Crystal & Case & Theory & Zr-O Wiberg bond order (bond to the leaving group) & Intrinsic atomic orbital charge on the central Zr [e] & Intrinsic atomic orbital charge on the leaving O [e] \\
\hline
ZrO2 model cluster Zr(OH)3-OZr(OH)3 at the second intermediate of its zirconium–oxygen bond cleavage by H3PO4 in aqueous medium & 2 further explicit waters, etchant at 1 mol/L, a path on which the metal first binds the new group; at this point: with the bond whole and a new group other than water on the metal & ωB97M-V/SMD//B3LYP-D4 & 0.55 & 1.82 & -0.81 \\